Calculated properties

1. aqueous hydrolysis of the silicon–nitrogen bond by H2O in silicon nitride modeled as the SiF3-N(SiH3)2 cluster, associative mechanism, in pure water, 3 extra water molecules treated explicitly: ωB97M-V/C-PCM//B3LYP-D4 (remark: this method missed its lab check; the change with temperature is unreliable; ωB97M-V's Si-N barriers are far below those from measured etch rates) log10 of the Eyring rate per bond in s⁻¹ (80 °C, in pure water) 5.0, log10 of the Eyring rate per bond in s⁻¹ (160 °C, in pure water) 4.7
2. the gas-phase dissociative electron attachment e⁻ + Fe(C2H4)(CO)3 → Fe(CO)3⁻ + C2H4: PBE0-D3(BJ)//ωB97X-D3(BJ) (remark: not checked against measurements; a ground state's spin is unsure) thermochemical threshold energy at 0 K -0.40 eV
3. low-density amorphous InGaZnO4 (5.24 g/cm³), O atom (bonded to 1 In and 2 Ga; to 1 In, 1 Ga and 1 Zn without the defect; 2.55 Å from the defect) at an O vacancy holding one H (charge -1; as H on metal; the missing O was bonded to 1 In, 1 Ga and 1 Zn; nearest metals Zn at 1.5 Å, Ga at 1.9 Å, In at 2.2 Å, Zn at 2.7 Å and In at 3.1 Å): LAK on r2SCAN geometries (remark: such values missed their lab check; a learned potential made the glass; metals trap two of the electrons, and in HSE06 such forms are almost never as stable as charge +1) quadrupole coupling C_Q of ¹⁷O 4.86 MHz
4. V_O near the interface of m-HfO2 (001) over amorphous SiO2, interface 2, depth 6.2 Å into a-SiO2, 2 silicon neighbors: r²SCAN (remark: one site in one model; a metastable level in HSE06; includes a wider rearrangement of the stack; the same calculation in HSE06 missed its lab check) transition level above valence band of monoclinic HfO2 (+1/0) 1.46 eV
5. Si(100)-(2×1), with one H on each dimer atom, etch step Cl(g) → Cl (on its neighbour Si), with none of the surface's bonds parted (the first reaction of Cl• near the Si-Si back bond of (*Si)2SiCl2; once the site has reacted with 1 HCl), 1.18 nm² cell: rev-vdW-DF2//r2SCAN+rVV10 (remark: r2SCAN+rVV10 missed its lab check on barriers; a barrierless path may exist; a structure isn't fully relaxed; another bond may react more easily; its electronic state is in doubt; semilocal DFT tends to lower or remove radicals' barriers; the etchant has already bound at the start; the saddle covers only part of the step; the saddle may be that of another motion) reverse barrier 0.06 eV
6. the aqueous equilibrium [WO3(OH)]⁻ + H4SiO4 ⇌ [WO3(H3SiO4)]⁻ + H2O, ligand, in any protonation state: silicate: LC-ωPBE-D3(BJ)/SMD//B3LYP-D4 with no outer waters (remark: not checked against measurements, and ωB97M-V/SMD's mean absolute error on binding constants is 8.1 log units) log10 of the equilibrium constant at 25 °C 1.3
7. TS of the ligand exchange MoOCl4(g) + AlH(CH3)2(g) → MoH(O)Cl3(g) + Al(CH3)2Cl(g), step 2 of 2 on the singlet surface: ωB97X-D3(BJ) magnitude of the imaginary frequency 85 cm-1, Mo-Al distance (additional bond between the two reactants) 3.26 Å, Mo-Al Mayer bond order (additional bond between the two reactants) 0.15, total Hirshfeld charge on the first reactant's atoms 0.05 e
8. formation of the Br⁺ fragment ion from gaseous IrBr2⁺ by neutral loss of IrBr: ωB97M-V//ωB97X-D3(BJ) (remark: not checked against measurements; includes a large, rough spin-orbit shift; a ground state's spin is unsure) dissociation energy at 0 K 5.23 eV